DFT results

* β-gallium oxide hydroxide: HSE (remark: or more) minimum vertical separation between the two lowest conduction bands near the CBM (HSE06) 3 eV